According to r2SCAN meta-GGA, Ba6O5(OH)2 (space group P1) has a shear modulus of 27 GPa and a Young's modulus of 71 GPa.
According to r2SCAN meta-GGA, orthorhombic Li₂SiO₃ (space group Cmc2₁) has a shear modulus of 55 GPa and a Young's modulus of 135 GPa.
At the r2SCAN meta-GGA level, Au4In3Sn3 (space group P-6m2) shows a shear modulus of 21 GPa and a Young's modulus of 58 GPa.
According to r2SCAN+rVV10, Mg2TiO3(TeO3) (space group P-3) has a shear modulus of 41 GPa and a Young's modulus of 101 GPa.
According to DFT (PBE), tetragonal KLiTe (space group P4/nmm) has a shear modulus of 11.9 GPa and a Young's modulus of 30 GPa.
At the r2SCAN meta-GGA level, cubic NpCo₂Al (space group Fm3̄m) shows a shear modulus of 50.8 GPa and a Young's modulus of 134 GPa.
According to r2SCAN meta-GGA, orthorhombic VNiB₂ (space group Pnma) has a shear modulus of 168.3 GPa and a Young's modulus of 420 GPa.
According to r2SCAN meta-GGA, orthorhombic Sr₂Au₂ZnAs (space group Pmma) has a shear modulus of 25 GPa and a Young's modulus of 66 GPa.
At the DFT (PBE) level, cubic ZrNbF₆ (space group Fm3̄m) shows a shear modulus of 24 GPa and a Young's modulus of 65 GPa.
At the DFT (PBE) level, A15 Nb₃Ga shows a shear modulus of 35 GPa and a Young's modulus of 98 GPa.
At the r2SCAN meta-GGA level, orthorhombic UO₃ (space group C222₁) (spin polarisation off) shows a shear modulus of 37 GPa and a Young's modulus of 89 GPa.
According to r2SCAN+rVV10, tetragonal Cu₂ZnTiSe₄ (space group I4̄) has a shear modulus of 19 GPa and a Young's modulus of 53 GPa.